crystal & symmetry & case & theory & remark & result & expt. \\
\hline
monoclinic PdTa$_2$Te$_6$ & C2/m & nanosheet, layer count 1 & optPBE-vdW & - & density of states within about 0.2 eV of the Fermi energy 0.270 states/eV per atom & - \\
triclinic In$_7$P$_4$Sb$_3$ & P1 & neutral missing P atom (site 3 of 4), periodic cell with 28 atoms & r2SCAN meta-GGA & - & mean radial displacement of the defect's first coordination shell (positive outward) -0.170 Å; max. displacement of host atoms 0.810 Å & - \\
orthorhombic TaWO$_4$ & Pmn2$_1$ & - & DFT-LDA & - & density of states within about 0.4 eV of the Fermi energy 0.371 states/eV per atom & - \\
trigonal ZrTaSe$_2$Te$_2$ & P-3m1 & neutral Ta-on-Te antisite defect, periodic cell with 24 atoms & HISS & - & density of states within about 0.4 eV of the Fermi energy 0.324 states/eV per atom & - \\
cubic V$_3$Fe & Pm-3n & Mn at the Fe position, sublattice concentration 1/8 & OFR2 & doubtful: it includes the strain energy of another functional's geometry & substitution energy E$_{sub}$ 0.13 eV & - \\
V4AgGaC2 & P-6m2 & (11-20) surface, 7.2 Å film & r2SCAN meta-GGA & - & workfunction 3.76 eV & - \\
tetragonal Fe$_4$Pt$_4$Ni(100) slab & I4/mmm & 12.1 Å slab & HSE06 hybrid DFT & - & workfunction 4.53 eV & - \\
K5AuCl4 & C2/m & - & GGA-PBEsol & - & cell volume per atom 31.5 Å³ per atom & - \\
orthorhombic Na$_2$CdBr$_4$ & Cmmm & neutral Cd-on-Na antisite defect, 28-atom simulation cell, with respect to the elemental phases & r2SCAN meta-GGA & - & formation energy 3.41 eV & - \\
monoclinic Na$_2$GeO$_3$ & Cm & neutral interstitial O, periodic cell with 36 atoms & HSE06 hybrid DFT & - & computed largest gap near E$_F$ 4.149 eV; computed energy separation between the highest filled and lowest empty states 4.149 eV & - \\
tetragonal InGaS$_2$ & I4/mcm & - & GGA-PBEsol & - & cell volume per atom 22.3 Å³ per atom & - \\
chalcopyrite AgAlSe2 & I-42d & - & DD-r2SCANH & - & computed largest gap near E$_F$ 2.821 eV; computed energy separation between the highest filled and lowest empty states 2.821 eV & band gap 2.55 eV (chalcopyrite) \\